DFT results

compound, symmetry, functional, net magnetic moment μ [μ_B/atom]
Hf2Mo2N, #166, r2SCAN, 0.00
ZrWO4, P21/c, r2SCAN, 0.00
Be2O(CN2), #115, r2SCAN+rVV10, 0.00
NbSiO4, #1, r2SCAN, 0.00